Computed values

We ran rSCAN on the zincblende MgSe(1 1 0) surface [#216] (12.6 Å thick film) and found that its conduction band minimum below the vacuum level is 3.2 eV.
When the (100) surface of Zn5S2Se2Te [Imm2] (6.0 Å film) is calculated with PBEsol, the conduction band minimum below the vacuum level is 3.8 eV.
We ran PBE+D3 on the As1 Ga1 In2 Sb2(0 1 0) surface [#44] (20.2 Å thick film) (remark: doubtful: the k-points may have missed a band edge, or a crossing of bands) and found that its conduction band minimum below the vacuum level is 4.5 eV.
When an isolated sheet of Mo1 Se3 Te1 W1 [#31] (2 layers thick) is calculated with HSE06@PBE (remark: doubtful), the conduction band minimum below the vacuum level is 4.0 eV.
When a sheet of CdCl2 [P-4m2] (3 layers) is calculated with LDA, the conduction band minimum below the vacuum level is 4.6 eV.
When the F4 Mg1 Zn1(1 0 0) surface [#65] (10.1 Å thick film) is calculated with PBE, the conduction band minimum below the vacuum level is 4.7 eV.
When an isolated sheet of Ge1 Sb2 Se4 is calculated with vdW-DF2 (remark: doubtful), the conduction band minimum below the vacuum level is 4.8 eV.
When an isolated sheet of Hf1 S2 Se2 Zr1 [#8] (number of layers: 1) is calculated with PBE+D3(BJ), the conduction band minimum below the vacuum level is 5.1 eV.